First-principles data

KSnAs(11-20) slab (space group P6_3mc) by r2SCAN → surface energy 0.52 J/m²
PbLu2Te4 (space group P2/m), (111) surface by r2SCAN+rVV10 → surface energy 0.42 J/m²